Relaxed structures from a DFT study of Co(tmeda)Cl2 adsorbed on Si-terminated CoSi2(111) precovered with 6.1 Co per nm²

They can include metastable forms and reference structures, such as a clean host or a free molecule. Learned potentials proposed many of the starting structures, and made any amorphous part.

A slab (C6Cl2Co58H16N2Si96, net moment 0.6 μB), relaxed in rev-vdW-DF2 with the first 72 atoms held:
180
Lattice="13.1029 0 0 -6.5515 11.3475 0 0 0 30" pbc="T T F"
Si 4.368 0 6
Si 10.919 0 6
Si 1.092 1.891 6
Si 7.643 1.891 6
Si -2.184 3.783 6
Si 4.368 3.783 6
Si 1.092 5.674 6
Si 7.643 5.674 6
Si -2.184 7.565 6
Si 4.368 7.565 6
Si -5.46 9.456 6
Si 1.092 9.456 6
Co 2.184 0 6.772
Co 8.735 0 6.772
Co -1.092 1.891 6.772
Co 5.46 1.891 6.772
Co 2.184 3.783 6.772
Co 8.735 3.783 6.772
Co -1.092 5.674 6.772
Co 5.459 5.674 6.772
Co -4.368 7.565 6.772
Co 2.184 7.565 6.772
Co -1.092 9.456 6.772
Co 5.459 9.456 6.772
Si 0 0 7.544
Si 6.551 0 7.544
Si 3.276 1.891 7.544
Si 9.827 1.891 7.544
Si 0 3.783 7.544
Si 6.551 3.783 7.544
Si -3.276 5.674 7.544
Si 3.276 5.674 7.544
Si 0 7.565 7.544
Si 6.551 7.565 7.544
Si -3.276 9.456 7.544
Si 3.276 9.456 7.544
Si 2.184 0 9.088
Si 8.735 0 9.088
Si -1.092 1.891 9.088
Si 5.46 1.891 9.088
Si 2.184 3.783 9.088
Si 8.735 3.783 9.088
Si -1.092 5.674 9.088
Si 5.459 5.674 9.088
Si -4.368 7.565 9.088
Si 2.184 7.565 9.088
Si -1.092 9.456 9.088
Si 5.459 9.456 9.088
Co 0 0 9.861
Co 6.551 0 9.861
Co 3.276 1.891 9.861
Co 9.827 1.891 9.861
Co 0 3.783 9.861
Co 6.551 3.783 9.861
Co -3.276 5.674 9.861
Co 3.276 5.674 9.861
Co 0 7.565 9.861
Co 6.551 7.565 9.861
Co -3.276 9.456 9.861
Co 3.276 9.456 9.861
Si 4.368 0 10.633
Si 10.919 0 10.633
Si 1.092 1.891 10.633
Si 7.643 1.891 10.633
Si -2.184 3.783 10.633
Si 4.368 3.783 10.633
Si 1.092 5.674 10.633
Si 7.643 5.674 10.633
Si -2.184 7.565 10.633
Si 4.368 7.565 10.633
Si -5.46 9.456 10.633
Si 1.092 9.456 10.633
Si 3.272 1.868 12.18
Si 9.824 1.885 12.178
Si -0.017 3.769 12.178
Si 6.544 3.766 12.166
Si 9.822 5.649 12.178
Si 3.274 5.668 12.178
Si -0.013 7.55 12.167
Si 6.533 7.551 12.18
Si 3.273 9.435 12.179
Si -3.281 9.45 12.179
Si -0.017 11.332 12.179
Si 6.543 11.334 12.166
Co 1.079 1.871 12.942
Co 7.631 1.886 12.941
Co 4.372 3.769 12.941
Co 7.627 5.649 12.942
Co 1.081 5.673 12.938
Co -2.184 7.553 12.943
Co 1.079 9.433 12.939
Co 7.627 9.456 12.944
Co 4.373 11.338 12.942
Co 10.915 3.767 12.979
Co 4.358 7.554 12.98
Co -2.189 11.337 12.979
Si 2.181 3.775 13.716
Si 8.728 7.554 13.707
Si 2.18 11.337 13.718
Si 5.449 1.87 13.767
Si 11.999 1.894 13.77
Si 8.742 3.777 13.76
Si -1.106 5.659 13.759
Si 5.451 5.678 13.765
Si 2.193 7.557 13.768
Si 5.451 9.436 13.766
Si -1.107 9.452 13.762
Si -4.361 11.334 13.761
Si 1.097 1.899 15.169
Si 7.645 1.855 15.169
Si 4.344 3.763 15.171
Si 1.099 5.643 15.164
Si 7.647 5.677 15.189
Si -2.203 7.55 15.197
Si 7.648 9.423 15.189
Si 1.098 9.46 15.167
Si 4.34 11.335 15.173
Si 10.91 3.771 15.294
Si 4.368 7.553 15.297
Si -2.193 11.329 15.294
Co 2.181 3.771 16.019
Co 8.729 7.548 15.999
Co 2.178 11.329 16.021
Co 5.448 1.868 16.118
Co 12 1.881 16.122
Co 8.711 3.775 16.099
Co 5.472 5.647 16.107
Co -1.099 5.686 16.099
Co 2.184 7.549 16.116
Co -1.1 9.411 16.106
Co 5.476 9.455 16.108
Co -4.392 11.321 16.099
Si -0.036 3.777 16.822
Si 9.828 5.645 16.782
Si 6.51 7.551 16.826
Si -3.27 9.452 16.786
Si -0.045 11.321 16.836
Si 3.287 1.826 16.856
Si 9.838 1.929 16.863
Si 3.306 5.702 16.857
Si 3.303 9.404 16.85
Si 6.545 3.775 17.212
Si -0.06 7.547 17.202
Si 6.546 11.321 17.235
Co 7.65 1.848 17.388
Co 1.099 1.903 17.389
Co 4.324 3.764 17.395
Co 1.108 5.647 17.382
Co 1.106 9.452 17.384
Co 4.325 11.342 17.397
Co 7.649 5.7 17.508
Co 7.658 9.399 17.508
Co -2.303 7.546 17.563
H -1.314 5.095 19.07
H -0.786 9.443 19.348
H -2.254 10.432 19.527
Cl 8.28 6.023 19.626
Cl -4.757 9.127 19.616
H 10.325 4.377 19.807
H -0.302 6.94 19.947
C -1.818 4.864 20.015
Co -3.252 7.539 19.992
C -1.453 9.92 20.076
H -1.18 4.19 20.616
H -0.885 10.655 20.677
N -2.048 6.125 20.765
C -0.736 6.8 20.95
N -2.046 8.89 20.968
H -0.051 6.155 21.535
H -3.553 10.267 21.54
C -0.945 8.123 21.642
H -0.015 8.715 21.641
H 9.55 5.163 21.884
C -2.824 9.605 22.017
C -2.652 5.757 22.073
H -2.938 6.648 22.645
H -3.36 8.883 22.648
H -2.138 10.203 22.643
H -1.933 5.16 22.664
H -1.228 7.966 22.693

A slab (C6Cl2Co58H16N2Si96, net moment 1.6 μB), relaxed in rev-vdW-DF2 with the first 72 atoms held:
180
Lattice="13.1029 0 0 -6.5515 11.3475 0 0 0 30" pbc="T T F"
Si 4.368 0 6
Si 10.919 0 6
Si 1.092 1.891 6
Si 7.643 1.891 6
Si -2.184 3.783 6
Si 4.368 3.783 6
Si 1.092 5.674 6
Si 7.643 5.674 6
Si -2.184 7.565 6
Si 4.368 7.565 6
Si -5.46 9.456 6
Si 1.092 9.456 6
Co 2.184 0 6.772
Co 8.735 0 6.772
Co -1.092 1.891 6.772
Co 5.46 1.891 6.772
Co 2.184 3.783 6.772
Co 8.735 3.783 6.772
Co -1.092 5.674 6.772
Co 5.459 5.674 6.772
Co -4.368 7.565 6.772
Co 2.184 7.565 6.772
Co -1.092 9.456 6.772
Co 5.459 9.456 6.772
Si 0 0 7.544
Si 6.551 0 7.544
Si 3.276 1.891 7.544
Si 9.827 1.891 7.544
Si 0 3.783 7.544
Si 6.551 3.783 7.544
Si -3.276 5.674 7.544
Si 3.276 5.674 7.544
Si 0 7.565 7.544
Si 6.551 7.565 7.544
Si -3.276 9.456 7.544
Si 3.276 9.456 7.544
Si 2.184 0 9.088
Si 8.735 0 9.088
Si -1.092 1.891 9.088
Si 5.46 1.891 9.088
Si 2.184 3.783 9.088
Si 8.735 3.783 9.088
Si -1.092 5.674 9.088
Si 5.459 5.674 9.088
Si -4.368 7.565 9.088
Si 2.184 7.565 9.088
Si -1.092 9.456 9.088
Si 5.459 9.456 9.088
Co 0 0 9.861
Co 6.551 0 9.861
Co 3.276 1.891 9.861
Co 9.827 1.891 9.861
Co 0 3.783 9.861
Co 6.551 3.783 9.861
Co -3.276 5.674 9.861
Co 3.276 5.674 9.861
Co 0 7.565 9.861
Co 6.551 7.565 9.861
Co -3.276 9.456 9.861
Co 3.276 9.456 9.861
Si 4.368 0 10.633
Si 10.919 0 10.633
Si 1.092 1.891 10.633
Si 7.643 1.891 10.633
Si -2.184 3.783 10.633
Si 4.368 3.783 10.633
Si 1.092 5.674 10.633
Si 7.643 5.674 10.633
Si -2.184 7.565 10.633
Si 4.368 7.565 10.633
Si -5.46 9.456 10.633
Si 1.092 9.456 10.633
Si 3.27 1.871 12.176
Si 9.83 1.887 12.181
Si -0.015 3.78 12.182
Si 6.542 3.766 12.167
Si 9.823 5.648 12.179
Si 3.268 5.674 12.177
Si 6.53 7.544 12.184
Si -0.008 7.554 12.166
Si -3.282 9.446 12.176
Si 3.277 9.432 12.18
Si -0.012 11.333 12.181
Si 6.546 11.334 12.168
Co 1.08 1.876 12.938
Co 7.639 1.892 12.941
Co 4.363 3.778 12.931
Co 7.634 5.645 12.947
Co -2.181 7.548 12.934
Co 1.085 9.429 12.943
Co 7.629 9.448 12.939
Co 4.38 11.337 12.937
Co 10.915 3.776 12.986
Co 1.082 5.686 12.953
Co 4.356 7.55 12.989
Co -2.196 11.334 12.967
Si 5.453 1.877 13.735
Si 2.172 3.781 13.718
Si 8.733 7.552 13.716
Si -1.093 9.455 13.75
Si 2.193 11.33 13.695
Si 11.997 1.891 13.764
Si 8.748 3.767 13.777
Si -1.104 5.656 13.772
Si 5.447 5.677 13.766
Si 2.194 7.567 13.794
Si 5.439 9.441 13.765
Si -4.367 11.34 13.753
Si 1.096 1.902 15.165
Si 7.673 1.856 15.18
Si 4.322 3.777 15.158
Si 1.09 5.656 15.183
Si 7.656 5.668 15.176
Si -2.206 7.548 15.164
Si 1.111 9.435 15.204
Si 7.65 9.424 15.164
Si 4.371 11.339 15.207
Si 10.909 3.769 15.307
Si 4.347 7.563 15.315
Si -2.218 11.336 15.267
Co 2.164 3.776 16.026
Co 8.74 7.55 16.021
Co 2.21 11.308 15.971
Co 5.461 1.899 16.056
Co 12.005 1.858 16.102
Co 8.708 3.731 16.145
Co -1.108 5.656 16.12
Co 5.448 5.651 16.1
Co -1.077 9.43 16.082
Co 5.438 9.467 16.099
Co -4.367 11.333 16.102
Co 2.162 7.604 16.174
Si -0.05 11.339 16.593
Si 3.302 1.84 16.847
Si 9.845 1.891 16.826
Si 3.264 5.688 16.828
Si 6.531 7.558 16.77
Si -0.068 3.761 16.884
Si 9.83 5.617 16.859
Si -3.241 9.488 16.874
Si 3.336 9.357 17.053
Si 6.516 11.34 17.134
Si 0.026 7.635 17.224
Si 6.564 3.723 17.269
Co 1.111 1.9 17.384
Co 4.341 3.768 17.38
Co 1.065 5.654 17.395
Co 7.635 5.676 17.393
Co -2.202 7.552 17.385
Co -5.442 9.435 17.377
Co 7.663 1.762 17.471
Co 1.141 9.614 17.559
Co 4.295 11.333 17.59
H 4.873 7.273 18.713
Cl 7.49 0.132 19.121
H 6.249 9.135 19.239
Co 2.986 9.882 19.329
H 3.436 6.868 19.66
C 4.468 7.231 19.731
Cl 10.752 0.44 19.776
H 5.079 6.511 20.313
H 0.493 7.927 20.294
N 4.523 8.579 20.324
C 5.92 9.05 20.29
H -0.165 9.566 20.522
H 6.581 8.333 20.813
H 5.992 10.04 20.756
C 0.461 8.788 20.974
N 1.831 9.3 21.19
H 2.379 7.282 21.358
H 1.139 11.249 21.637
C 4.1 8.522 21.739
C 2.622 8.236 21.846
H 0.011 8.478 21.937
C 1.762 10.474 22.092
H 4.346 9.49 22.201
H 4.678 7.742 22.276
H 2.761 10.894 22.253
H 2.326 8.139 22.91
H 1.325 10.177 23.065

A slab (C6Cl2Co58H16N2Si96), relaxed in rev-vdW-DF2 with the first 72 atoms held:
180
Lattice="13.1029 0 0 -6.5515 11.3475 0 0 0 30" pbc="T T F"
Si 4.368 0 6
Si 10.919 0 6
Si 1.092 1.891 6
Si 7.643 1.891 6
Si -2.184 3.783 6
Si 4.368 3.783 6
Si 1.092 5.674 6
Si 7.643 5.674 6
Si -2.184 7.565 6
Si 4.368 7.565 6
Si -5.46 9.456 6
Si 1.092 9.456 6
Co 2.184 0 6.772
Co 8.735 0 6.772
Co -1.092 1.891 6.772
Co 5.46 1.891 6.772
Co 2.184 3.783 6.772
Co 8.735 3.783 6.772
Co -1.092 5.674 6.772
Co 5.459 5.674 6.772
Co -4.368 7.565 6.772
Co 2.184 7.565 6.772
Co -1.092 9.456 6.772
Co 5.459 9.456 6.772
Si 0 0 7.544
Si 6.551 0 7.544
Si 3.276 1.891 7.544
Si 9.827 1.891 7.544
Si 0 3.783 7.544
Si 6.551 3.783 7.544
Si -3.276 5.674 7.544
Si 3.276 5.674 7.544
Si 0 7.565 7.544
Si 6.551 7.565 7.544
Si -3.276 9.456 7.544
Si 3.276 9.456 7.544
Si 2.184 0 9.088
Si 8.735 0 9.088
Si -1.092 1.891 9.088
Si 5.46 1.891 9.088
Si 2.184 3.783 9.088
Si 8.735 3.783 9.088
Si -1.092 5.674 9.088
Si 5.459 5.674 9.088
Si -4.368 7.565 9.088
Si 2.184 7.565 9.088
Si -1.092 9.456 9.088
Si 5.459 9.456 9.088
Co 0 0 9.861
Co 6.551 0 9.861
Co 3.276 1.891 9.861
Co 9.827 1.891 9.861
Co 0 3.783 9.861
Co 6.551 3.783 9.861
Co -3.276 5.674 9.861
Co 3.276 5.674 9.861
Co 0 7.565 9.861
Co 6.551 7.565 9.861
Co -3.276 9.456 9.861
Co 3.276 9.456 9.861
Si 4.368 0 10.633
Si 10.919 0 10.633
Si 1.092 1.891 10.633
Si 7.643 1.891 10.633
Si -2.184 3.783 10.633
Si 4.368 3.783 10.633
Si 1.092 5.674 10.633
Si 7.643 5.674 10.633
Si -2.184 7.565 10.633
Si 4.368 7.565 10.633
Si -5.46 9.456 10.633
Si 1.092 9.456 10.633
Si 3.275 1.862 12.179
Si 9.825 1.888 12.177
Si -0.014 3.764 12.181
Si 6.538 3.769 12.164
Si 3.273 5.667 12.179
Si 9.818 5.652 12.181
Si -0.01 7.547 12.168
Si 6.528 7.551 12.179
Si 3.273 9.436 12.181
Si -3.281 9.451 12.179
Si -0.017 11.335 12.18
Si 6.547 11.331 12.164
Co 1.085 1.86 12.944
Co 7.629 1.897 12.935
Co 4.369 3.768 12.94
Co 1.086 5.664 12.942
Co 7.619 5.651 12.943
Co -2.189 7.555 12.941
Co 1.081 9.439 12.935
Co 7.629 9.453 12.939
Co 4.38 11.338 12.936
Co 10.913 3.772 12.979
Co 4.356 7.556 12.984
Co -2.186 11.331 12.985
Si 2.175 3.773 13.72
Si -1.096 5.664 13.746
Si 8.73 7.554 13.717
Si 2.182 11.346 13.7
Si 5.448 1.869 13.765
Si 12.002 1.899 13.767
Si 8.746 3.778 13.766
Si 5.436 5.676 13.771
Si 2.179 7.551 13.761
Si -1.102 9.446 13.764
Si 5.447 9.436 13.765
Si -4.353 11.329 13.773
Si 10.903 -0.001 15.165
Si 1.093 1.879 15.171
Si 7.648 1.875 15.165
Si 4.335 3.764 15.169
Si 1.104 5.626 15.203
Si 7.63 5.67 15.17
Si -2.227 7.551 15.197
Si 7.646 9.42 15.168
Si 1.096 9.466 15.168
Si -2.176 3.791 15.294
Si 4.332 7.544 15.3
Si -2.184 11.305 15.303
Co 8.735 0 15.989
Co 2.164 3.761 16.026
Co 8.724 7.54 16.016
Co 5.447 1.871 16.108
Co 12.002 1.883 16.117
Co 8.732 3.769 16.115
Co -1.059 5.721 16.067
Co 5.431 5.66 16.121
Co 2.108 7.534 16.106
Co -1.079 9.377 16.114
Co 5.451 9.437 16.108
Co -4.364 11.313 16.122
Si -0.047 3.786 16.811
Si 9.845 5.633 16.792
Si 3.244 5.68 16.825
Si -3.248 9.438 16.846
Si 3.284 9.412 16.773
Si -0.046 11.33 16.785
Si 3.294 1.821 16.873
Si 9.851 1.932 16.867
Si 6.48 7.546 16.869
Si 6.544 3.757 17.184
Si 6.534 11.322 17.185
Co 7.665 1.83 17.391
Co 1.105 1.899 17.384
Co 4.314 3.762 17.387
Co 7.646 5.694 17.387
Co 7.659 9.393 17.391
Co 1.139 9.53 17.41
Co 4.306 11.337 17.39
Co -2.223 7.511 17.54
Si 0.034 7.612 17.48
Co 1.072 5.624 17.576
H 3.141 7.817 18.895
H -0.694 10.443 19.234
H -2.175 9.543 19.639
H 1.937 9.701 19.599
Cl -2.059 6.815 19.682
Cl 0.726 5.254 19.776
H 3.19 6.335 19.891
Co 0.1 7.395 19.919
C 3.164 7.43 19.919
C -1.312 10.071 20.061
H 4.06 7.814 20.439
N 1.945 7.877 20.637
C 1.936 9.361 20.655
H -1.656 10.921 20.678
N -0.514 9.137 20.894
H 2.86 9.752 21.126
H 0.597 10.94 21.246
C 0.713 9.854 21.386
H -2.308 8.36 21.706
H 2.143 6.235 21.938
C 2.039 7.322 22.013
C -1.358 8.77 22.064
H 2.922 7.744 22.528
H 0.814 9.675 22.465
H 1.142 7.544 22.599
H -0.858 8.009 22.676
H -1.552 9.667 22.678

A slab (C6Cl2Co58H16N2Si96, net moment 1.1 μB), relaxed in rev-vdW-DF2 with the first 72 atoms held:
180
Lattice="13.1029 0 0 -6.5515 11.3475 0 0 0 30" pbc="T T F"
Si 4.368 0 6
Si 10.919 0 6
Si 1.092 1.891 6
Si 7.643 1.891 6
Si -2.184 3.783 6
Si 4.368 3.783 6
Si 1.092 5.674 6
Si 7.643 5.674 6
Si -2.184 7.565 6
Si 4.368 7.565 6
Si -5.46 9.456 6
Si 1.092 9.456 6
Co 2.184 0 6.772
Co 8.735 0 6.772
Co -1.092 1.891 6.772
Co 5.46 1.891 6.772
Co 2.184 3.783 6.772
Co 8.735 3.783 6.772
Co -1.092 5.674 6.772
Co 5.459 5.674 6.772
Co -4.368 7.565 6.772
Co 2.184 7.565 6.772
Co -1.092 9.456 6.772
Co 5.459 9.456 6.772
Si 0 0 7.544
Si 6.551 0 7.544
Si 3.276 1.891 7.544
Si 9.827 1.891 7.544
Si 0 3.783 7.544
Si 6.551 3.783 7.544
Si -3.276 5.674 7.544
Si 3.276 5.674 7.544
Si 0 7.565 7.544
Si 6.551 7.565 7.544
Si -3.276 9.456 7.544
Si 3.276 9.456 7.544
Si 2.184 0 9.088
Si 8.735 0 9.088
Si -1.092 1.891 9.088
Si 5.46 1.891 9.088
Si 2.184 3.783 9.088
Si 8.735 3.783 9.088
Si -1.092 5.674 9.088
Si 5.459 5.674 9.088
Si -4.368 7.565 9.088
Si 2.184 7.565 9.088
Si -1.092 9.456 9.088
Si 5.459 9.456 9.088
Co 0 0 9.861
Co 6.551 0 9.861
Co 3.276 1.891 9.861
Co 9.827 1.891 9.861
Co 0 3.783 9.861
Co 6.551 3.783 9.861
Co -3.276 5.674 9.861
Co 3.276 5.674 9.861
Co 0 7.565 9.861
Co 6.551 7.565 9.861
Co -3.276 9.456 9.861
Co 3.276 9.456 9.861
Si 4.368 0 10.633
Si 10.919 0 10.633
Si 1.092 1.891 10.633
Si 7.643 1.891 10.633
Si -2.184 3.783 10.633
Si 4.368 3.783 10.633
Si 1.092 5.674 10.633
Si 7.643 5.674 10.633
Si -2.184 7.565 10.633
Si 4.368 7.565 10.633
Si -5.46 9.456 10.633
Si 1.092 9.456 10.633
Si 3.27 1.869 12.181
Si 9.82 1.883 12.182
Si -0.017 3.77 12.181
Si 6.539 3.762 12.167
Si 9.823 5.645 12.179
Si 3.275 5.67 12.177
Si 6.537 7.547 12.18
Si -0.004 7.551 12.167
Si -3.279 9.447 12.176
Si 3.275 9.436 12.178
Si -0.021 11.332 12.181
Si 6.541 11.339 12.171
Co 1.083 1.878 12.947
Co 7.627 1.886 12.947
Co 4.368 3.773 12.941
Co 7.631 5.643 12.94
Co 1.084 5.672 12.937
Co -2.176 7.548 12.935
Co 1.081 9.438 12.936
Co 7.633 9.454 12.933
Co 4.366 11.336 12.945
Co 10.912 3.767 12.98
Co 4.367 7.555 12.977
Co -2.196 11.333 12.977
Si 2.174 3.774 13.725
Si 8.731 7.552 13.704
Si 2.186 11.334 13.725
Si 2.184 0.002 13.763
Si 5.443 1.87 13.764
Si 12.004 1.883 13.761
Si 8.746 3.769 13.77
Si -1.102 5.648 13.763
Si 5.449 5.677 13.764
Si 2.193 7.559 13.757
Si 5.446 9.447 13.761
Si -1.102 9.458 13.759
Si 1.097 1.905 15.209
Si 7.648 1.85 15.173
Si 4.335 3.762 15.168
Si 1.085 5.654 15.161
Si 7.65 5.672 15.172
Si -2.21 7.543 15.162
Si 1.094 9.448 15.166
Si 7.647 9.425 15.155
Si 4.337 11.325 15.211
Si 10.913 3.749 15.297
Si 4.361 7.557 15.288
Si -2.203 11.34 15.292
Co 2.152 3.777 16.035
Co 8.729 7.554 15.997
Co 2.189 11.311 16.033
Co 2.149 0.016 16.107
Co 12.027 1.827 16.093
Co 5.451 1.877 16.105
Co 8.728 3.76 16.117
Co -1.103 5.65 16.112
Co 5.452 5.662 16.105
Co 2.179 7.542 16.119
Co -1.105 9.441 16.099
Co 5.437 9.465 16.103
Si 3.268 1.852 16.832
Si 9.855 1.892 16.842
Si -0.061 3.743 16.84
Si 6.516 7.561 16.793
Si -0.043 11.33 16.825
Si 9.847 5.602 16.864
Si 3.297 5.722 16.897
Si 3.305 9.397 16.892
Si -3.255 9.521 16.876
Si -0.058 7.544 17.08
Si 13.082 0 17.202
Si 6.546 3.776 17.204
Co 7.654 1.845 17.387
Co 4.321 3.78 17.376
Co 1.1 5.642 17.409
Co 7.665 5.702 17.396
Co -2.275 7.561 17.384
Co 1.112 9.436 17.405
Co 7.653 9.43 17.361
Co 1.095 1.924 17.614
Co 4.31 11.332 17.614
Co 1.94 7.502 18.634
H 5.122 6.857 18.988
H 0.052 9.895 19.411
H -1.231 7.924 19.567
H 4.816 8.53 19.579
Cl 1.157 2.309 19.736
H 3.824 5.073 19.654
C 4.773 7.462 19.834
Cl 4.121 11.269 19.784
N 3.384 7.079 20.161
H 1.637 10.062 20.24
C 0.639 9.604 20.301
H -0.596 6.469 20.391
C -0.637 7.565 20.427
N 0.729 8.125 20.352
C 3.353 5.628 20.479
H 2.326 5.253 20.579
H 5.439 7.269 20.698
H 3.216 8.927 21.137
H 0.113 9.992 21.196
C 2.957 7.876 21.339
H 3.915 5.431 21.412
H -1.137 7.894 21.357
C 1.475 7.711 21.566
H 1.226 6.66 21.773
H 3.524 7.558 22.235
H 1.145 8.306 22.438
